cubic Laves phase CePt<sub>2</sub> was studied in HSE06, where its spin moment of Ce equals 1.00 μB.

CeN (Fm-3m) was studied in vdW-DF-cx, where its spin moment of Ce equals 0.00 μB.

As measured, CeCu2Si2 (I4/mmm) has an ordered moment of 0.1 μB (for Ce, spin-density wave, stoichiometric, approximate, neutron scattering). Within PBE+D3, CeCu2Si2 (#139) is found to have a spin moment of Ce of 0.00 μB.

Within PBE+D3, CeB<sub>4</sub> (P4/mbm) is found to have a spin moment of Ce of 0.00 μB.

CeSn<sub>3</sub> (Pm-3m) was studied in r²SCAN+D4, where its spin moment of Ce equals 0.96 μB.

hexagonal Ce<sub>2</sub>O<sub>3</sub> was studied in rev-vdW-DF2, where its spin moment of Ce equals 0.81 μB.

Within PBE0, CePt (Cmcm) is found to have a spin moment of Ce of 1.04 μB.

skutterudite CeRu4P12 was studied in vdW-DF3-opt2, where its spin moment of Ce equals 0.00 μB.

When CeC2 (I4/mmm) is measured, the ordered moment is 1.74 μB (tetragonal, for Ce, 4.2 K). Within optB86b-vdW, tetragonal CeC<sub>2</sub> (I4/mmm) is found to have a spin moment of Ce of 0.00 μB.

CeVO4 (I41/amd) was studied in r²SCAN+rVV10, where its spin moment of Ce equals 0.84 μB.

Within vdW-DF-cx, skutterudite CeOs<sub>4</sub>P<sub>12</sub> is found to have a spin moment of Ce of 0.00 μB.

CeNi<sub>2</sub>Al<sub>3</sub> (P6/mmm) was studied in PBE, where its spin moment of Ce equals 0.00 μB.